DFT results

crystal; symmetry; case; theory; remark; result
nickel monoaluminide; Pm-3m; free-standing 1.29 nm thick (100) film, 9 atomic layers thick, Al-terminated top and bottom, top side covered with 6.1 ordered O adatoms per nm²; RPBE on rescaled r²SCAN geometries; not checked against measurements; E_ads per O atom (vs. ½ O2, negative = exothermic, ZPE excluded) -3.53 eV
Pt impurity at the (10-12) symmetric tilt boundary with [1-210] tilt axis in hexagonal close-packed Ru; -; most favorable segregation site, 1 solute per 0.69 nm²; r2SCAN meta-GGA; -; "distance between the platinum solute and its closest ruthenium neighbor 2.60 Å; Pt solute charge from Bader analysis -0.54 e; atomic volume of the Pt solute (Voronoi) 15.2 Å³"
decomposition of adsorbed CH2CH to adsorbed CH2 and adsorbed CH on Al/Ir-terminated IrAl(110); -; -; harmonic transition-state theory on RPBE//rev-vdW-DF2; -; "log10(kf/s⁻¹) at 200 °C -2.3; log10(kf/s⁻¹) at 300 °C 0.4; log10(kf/s⁻¹) at 400 °C 2.3; lg(k_rev/s⁻¹) at 300 °C, site-normalised, unit coverages 5.8"
first transition state in the aqueous cleavage of the Si-Si bond of SiH(SiH3)F-SiH3 (a cluster model of silicon) by OH⁻; -; "3 further explicit waters, etchant at 1 mol/L, associative path; at this point: Si-O forms and 2 H transfers"; B3LYP-D4/C-PCM; -; "Si–Si distance to the leaving group 2.346 Å; absolute value of the imaginary frequency 653 cm^-1; interatomic distance r(Si-O) for the developing bond 2.500 Å; angle between the incoming and leaving groups at the reaction center 79 °"
an O vacancy near the interface of orthorhombic Hf0.5Zr0.5O2(100) on amorphous SiO2; -; 0.3 Å into the orthorhombic Hf0.5Zr0.5O2 from interface 2, at a site bonded to 1 Hf + 1 Si + 1 Zr; TASK; "one site in one model; the defect moves or rebonds away from this site; the same calculation in HSE06 missed its lab check"; (+2/0) charge transition level above the VBM of orthorhombic Hf0.5Zr0.5O2 3.43 eV
missing oxygen atom in amorphous In-Zn oxide with an In-to-Zn atomic ratio of 1:1; -; structure 3, 162 atoms per cell, EF = EC, μ = ½E(O2); r2SCAN meta-GGA; "a learned potential made the glass; not checked against measurements"; lowest defect formation energy over all sites, charge state +2 1.28 eV
a-InGaZnO (In:Ga:Zn = 2:1:3); -; metal atom (of those within 4 Å) whose 1s level changes most at an O vacancy (charge +2); r²SCAN ΔSCF; "not checked against measurements; a learned potential made the glass; without the cell's charged background, about 0.2 eV higher per unit of positive charge; some sites include a lasting rearrangement of the glass"; "Zn 2p BE shift vs. the defect-free film's Zn mean (average of 4 Zn sites) 0.71 eV; Zn 2p CLS (min. of 4 Zn sites, site BE minus average Zn BE in the defect-free film) 0.13 eV; Zn 2p core-level binding energy shift relative to the Zn average in the defect-free film (maximum over 4 sites where the atom is Zn) 1.15 eV"
Sc-doped layered hexagonal GaN (33.3% of cation sites, layers held flat); -; epitaxially strained to the (0001) plane of the wurtzite phase at 0% biaxial strain, single Ga32Sc16N48 SQS; DFT-LDA; not checked against measurements; relative energy with respect to the wurtzite film 308.6 meV per formula unit